InCu3O2 (R-3m) by r2SCAN meta-GGA → lowest optical phonon frequency at Γ (imaginary shown as negative) 61.80 1/cm
Ba₂Ge (Fm3̄m) by PET-OMAD-S (machine-learned potential) → lowest optical phonon frequency at Γ (imaginary shown as negative) 87.91 1/cm
Br₂K (C2/m), (100)-plane biaxial strain: +4.5%, cell clamped out of plane by DFT (PBEsol) → lowest optical phonon frequency at Γ (imaginary shown as negative) 26.07 1/cm
Si₂Ta (Cmcm), in the unit cell of HfSi₂ by CHGNet 0.3.0 (machine-learned potential) → lowest optical phonon frequency at Γ (imaginary shown as negative) 62.64 1/cm
HfTe₂ (P6₃mc), biaxial ε_∥ = -1%, (0001) plane by r²SCAN+rVV10 → lowest optical phonon frequency at Γ (imaginary shown as negative) 16.32 1/cm
HfPd5 (Cmmm) by HSE06 hybrid DFT → lowest optical phonon frequency at Γ (imaginary shown as negative) 105.0 1/cm
AgSSeY (P3m1), (0001)-plane biaxial strain: +1%, cell clamped out of plane by DFT (PBEsol) → lowest optical phonon frequency at Γ (imaginary shown as negative) 17.53 1/cm, average ε_∞ 8.010, zero-frequency electronic refractive index (directional average) 2.830, birefringence (n_e − n_o) -0.071
O₄TeZn (P2/c), in the unit cell of ZnWO₄ by r2SCAN meta-GGA → lowest optical phonon frequency at Γ (imaginary shown as negative) 128.7 1/cm
Be2SnSiAs4 (I-4), +1.6% biaxial strain in the (110) plane by r2SCAN meta-GGA → lowest optical phonon frequency at Γ (imaginary shown as negative) 101.9 1/cm
Sc4Zr2Bi2ON (I4/mmm) by PET-OMat-S (machine-learned potential) → lowest optical phonon frequency at Γ (imaginary shown as negative) -68.72 1/cm
Al₂As₃In₂P (C2/m), (001)-plane biaxial strain: +3.6%, cell clamped out of plane by r2SCAN meta-GGA → lowest optical phonon frequency at Γ (imaginary shown as negative) -74.75 1/cm
CaCd₂Mg₂ (I4/mmm) by r2SCAN meta-GGA → lowest optical phonon frequency at Γ (imaginary shown as negative) 72.61 1/cm
InO₄P (F4̄3m) by vdW-DF2 → lowest optical phonon frequency at Γ (imaginary shown as negative) -143.7 1/cm
Ga₂S₈Zn₅ (I4̄m2) by DFT (PBEsol) → lowest optical phonon frequency at Γ (imaginary shown as negative) 62.97 1/cm, average ε_∞ 6.245, directionally averaged lattice thermal conductivity κ_L at 300 K 13.02 W/m·K, in-plane (⊥ c) lattice thermal conductivity at 300 K 12.50 W/m·K, c-axis lattice thermal conductivity at 300 K 14.06 W/m·K, lattice thermal conductivity (κ_xx + κ_yy + κ_zz)/3 at 300 K with one isotope per element 13.51 W/m·K
AuNb (Cmme) by DFT (PBEsol) → lowest optical phonon frequency at Γ (imaginary shown as negative) 44.26 1/cm
GeSi₂Sn₃ (Imm2), (001)-plane biaxial strain: -1.5%, cell clamped out of plane by r2SCAN meta-GGA → lowest optical phonon frequency at Γ (imaginary shown as negative) 62.20 1/cm